Simulation summary

Crystal, Space group, Case, Method, Remark, Result
Hf2CrB6(10-10), "P6/mmm, hexagonal", film thickness 4.6 Å, DFT (PBEsol), -, surface energy 3.4 J/m2
Cs2AsF5, "I4mm, tetragonal", -, r2SCAN meta-GGA, -, computed minimum direct energy gap 5.274 eV
Y5Ir2, "C2/c, monoclinic", -, DFT (PBEsol), -, D(E) averaged from about 0.4 eV below to about 0.4 eV above EF 0.988 states/eV per atom
CdPSe2S, "C2/m, monoclinic", "two-dimensional crystal, 1 ML", r²SCAN+D3(BJ)-ATM, -, heat of formation -0.4 eV per atom
monazite-type LaAsO4, P21/c, "Ge substituting for As, 1 in 4", BEEF-vdW, doubtful: it includes the strain energy of another functional's geometry, substitution energy E_sub 1.1 eV
ZrTi2In5, "I4/mmm, tetragonal", "neutral vacant Ti site (VTi), supercell size: 32 atoms", r²SCAN+SOC, -, D(E) averaged from about 0.4 eV below to about 0.4 eV above EF 0.522 states/eV per atom
Ti2TaNbO8(001), "Immm, orthorhombic", film thickness 10.1 Å, DFT (PBEsol), -, D(E) averaged from about 0.2 eV below to about 0.2 eV above EF 0.464 states/eV per atom; spin polarization ratio near the Fermi energy 47.79 %; largest local spin magnetic moment μ_spin 0.375 μ_B
CaV3Sb4, "Fmmm, orthorhombic", "Sb-site Ge (Ge(Sb)) (6-fold site), site fraction 1/16", DFT (PBEsol), -, substitution energy E_sub -0.5 eV
YPS, Pnma, "Te substituting for S (site 2 of 2), 1 in 16", DD-r²SCANH, -, computed largest gap near EF 0.878 eV; computed gap between the highest occupied and lowest unoccupied levels 0.878 eV
Ge3Si2C, "Cm, monoclinic", -, N12, doubtful: it includes the strain energy of another functional's geometry, heat of formation 0.3 eV per atom
Rh2InP(100), "Pmmn, orthorhombic", film thickness 7.1 Å, r2SCAN meta-GGA, -, workfunction 4.7 eV
In3SbTe2(10-10), "P-3m1, trigonal", film thickness 14.9 Å, DFT (PBEsol), -, D(E) averaged from about 0.2 eV below to about 0.2 eV above EF 0.369 states/eV per atom
Sr2Pd(001), "Pnma, orthorhombic", film thickness 19.3 Å, r2SCAN meta-GGA, -, ⟨dNN⟩ 3.060 Å; height difference between the highest and lowest nuclei in the film 19.30 Å; smallest interatomic separation 2.946 Å
Ta3W, "P4/mmm, tetragonal", "W-site Mo (MoW), site fraction 1/8", HSE06 hybrid DFT, -, D(E) averaged from about 0.4 eV below to about 0.4 eV above EF 0.895 states/eV per atom
ZrVN2, "P4/mmm, tetragonal", -, SCAN, -, mean atomic volume 11 Å^3/atom
L12 VCo3, -, "Co-site Ga (Ga(Co)), site fraction 1/24", r2SCAN meta-GGA, -, unit cell dimension a 3.490 Å; mean distance between the dopant and its 12 nearest neighbours 2.515 Å; ΔV_atom/V_atom 1.176 %
MgLaPt4Al2, "R-3m, rhombohedral", -, DFT (PBEsol), -, D(E) averaged from about 0.2 eV below to about 0.2 eV above EF 0.379 states/eV per atom; modulus of rigidity (Hill average) 45.72 GPa; VRH Young's modulus 123.1 GPa; C11 215.6 GPa; C12 126.9 GPa; C13 88.55 GPa
Nb2RhAl3, "P63/mmc, hexagonal", -, DFT-LDA, -, heat of formation -0.6 eV per atom
TiAg2(10-11), "P6/mmm, hexagonal", film thickness 4.5 Å, rev-vdW-DF2, -, workfunction 4.5 eV
InAl3B2P6, "P1, triclinic", "neutral vacant Al site (VAl) (site 2 of 3), 24-atom supercell, elemental reference states", r²SCAN+D4, "doubtful: the cell, or its vacuum, may be too small for this result", energy of formation 3.2 eV
GaAl3B4CN7, "P1, triclinic", widely separated impurity pair, HSE06 hybrid DFT, "doubtful: the cells may differ in a second way, such as a distortion that only some of them made, so their differences needn't come from the stated change", computed largest gap near EF 2.387 eV; computed gap between the highest occupied and lowest unoccupied levels 0.000 eV
In2GaAs3(100), "Cmc21, orthorhombic", film thickness 12.3 Å, r²SCAN+D3(BJ), -, surface energy 0.7 J/m2
Ti6NO(10-10), "P-31c, trigonal", film thickness 8.9 Å, r²SCAN+D3(BJ), -, D(E) averaged from about 0.2 eV below to about 0.2 eV above EF 0.724 states/eV per atom
NdIrSi3, I4mm, "neutral Nd vacancy, 25-atom cell", r2SCAN meta-GGA, -, D(E) averaged from about 0.4 eV below to about 0.4 eV above EF 0.449 states/eV per atom; spin polarization ratio near the Fermi energy 27.63 %; net spin magnetisation per cell 12.76 μ_B; largest local spin magnetic moment μ_spin 2.794 μ_B
HfGaAl, "P4/nmm, tetragonal", "Ga-site Sn (SnGa), site fraction 1/8", r2SCAN meta-GGA, -, D(E) averaged from about 0.4 eV below to about 0.4 eV above EF 0.395 states/eV per atom
Ta3NbPt5, "Imm2, orthorhombic", -, PET-OMat-S (machine-learned potential), -, modulus of rigidity (Hill average) 69.48 GPa; VRH Young's modulus 188.8 GPa; highest zone-center phonon frequency of the computed cell 209.0 cm⁻¹; formation energy referenced to the I4/mmm phases of Ta4Pt5 and Nb4Pt5 -1.187 meV atom⁻¹; Hill-averaged Poisson ratio 0.359; aggregate compressional wave velocity VP 4.195 km s⁻¹
CdZrF6, Fm-3m, "(001) surface, 12.7 Å film", DFT (PBEsol), -, VBM depth below vacuum 9.6 eV
Ni7Zn3, C2/m, -, HSE03, -, D(E) averaged from about 0.4 eV below to about 0.4 eV above EF 0.334 states/eV per atom; spin polarization ratio near the Fermi energy -34.09 %; largest local spin magnetic moment μ_spin 0.832 μ_B
As2Se3, "C2/m, monoclinic", "As-site Nb (NbAs) (3-fold site), site fraction 1/12", HSE06 hybrid DFT, doubtful: it includes the strain energy of another functional's geometry, substitution energy E_sub -0.7 eV
Zr5BN4, "I4/m, tetragonal", -, DFT (PBEsol), -, D(E) averaged from about 0.4 eV below to about 0.4 eV above EF 0.282 states/eV per atom
MgFeRhPt(110), "F-43m, cubic", film thickness 6.4 Å, HSE06 hybrid DFT, -, total magnetic moment per atom 1.1 μ_B/atom
Ca2Sc2AlZn7, "Cmm2, orthorhombic", closely spaced dopants, MS-PBEl, doubtful: it includes the strain energy of another functional's geometry, defect pairing energy (negative when pairing is favourable) 0.014 eV